Simulation summary

According to r2SCAN, a complex of Si on the Hf site and Ta on the Hf site in monoclinic hafnium(IV) oxide (P21/c, no. 14) (in the q = +1 charge state) has a Bader charge on a single Hf atom at 4.6 Å from the defect centre of 2.65 e.